Compound & Case & Theory & Remark & Zr 3d5/2 XPS binding energy referred to the vacuum level of the surface before adsorption and calibrated to a single measured peak [eV] \\
\hline
hydroxylated monoclinic ZrO2(-111), with 4.5 bridging OH per nm² & surface Zr atom (bonded to 6 O, and to O of the adsorbate; 1.5 Å below the adsorbate-free surface's top heavy atom; one of 2 alike) beside intact adsorbed RuO4, coverage 0.75 per nm² & HSE06 ΔSCF on r2SCAN+rVV10 geometries & its lab check passed, but had no case like this; its calibration, in a metal, may not carry over; a bond of the surface opens; less sure for a transition metal in a compound & 186.10 \\